Ba2AlGe [Pmmn], (001) surface by r²SCAN+rVV10 → work function 2.15 eV
polycrystal of Ag + 1% Cu with 200 nm grains separated by Σ5(310) boundaries by PBE → E_seg -0.290 eV